Formula; Symmetry; Case; Theory; Remark; N–O bond length at the defect [Å]
HfZrO4; No. 7; N atom occupying an O lattice site adjacent to a La atom occupying a Zr lattice site (N_{O}–La_{Zr}), orthorhombic (polar), (001) planes occupied alternately by Hf and Zr, defect charge 0, O site with CN = 3, C1 local symmetry; RPBE at r2SCAN's lattice; -; 1.542
HfO2; No. 29; N atom occupying an O lattice site adjacent to a La atom occupying a Hf lattice site (N_{O}–La_{Hf}), q = 0, 4-coordinate O site, point group C1; HSE06 at r2SCAN's lattice; the structure may be metastable in r2SCAN; 1.504